First-principles data

| crystal | symmetry | method | result | experiment |
|---|---|---|---|---|
| SrMnIn₄ | No. 63 | r²SCAN | saturation magnetization 0.28 T; spin polarization P at the Fermi energy -28 % | - |
| Ni₅Ga | No. 65 | r²SCAN | saturation magnetization 0.41 T; spin polarization P at the Fermi energy -50 % | - |
| GdRuGe | No. 62 | r²SCAN | saturation magnetization 1.50 T; spin polarization P at the Fermi energy -35 % | - |
| Na₃Np₂PuSe₆ | No. 12 | r2SCAN+rVV10 | saturation magnetization 0.48 T | - |
| VMnCoRu | No. 216 | r²SCAN | saturation magnetization 1.13 T; spin polarization P at the Fermi energy 12 % | - |
| MnGaGe | No. 139 | r²SCAN | saturation magnetization 0.75 T; spin polarization P at the Fermi energy -24 % | MnGaGe (P4/nmm): saturation magnetisation 0.417 T (293 K) |
| VI2Br | C2/m | r2SCAN+U+rVV10 | saturation magnetization 0.18 T | - |
| CaMg30NiO32 | P4/mmm | r2SCAN+U | saturation magnetization 0.039 T | - |
| FePd₅Cu₂ | No. 42 | r²SCAN | saturation magnetization 0.46 T; spin polarization P at the Fermi energy -48 % | - |
| CuOsF₆ | No. 163 | r²SCAN | saturation magnetization 0.35 T | - |
| CoIn | No. 191 | r²SCAN | saturation magnetization 0.52 T; spin polarization P at the Fermi energy -54 % | - |
| EuSbO2I | Cmcm | r²SCAN | saturation magnetization 0.75 T | - |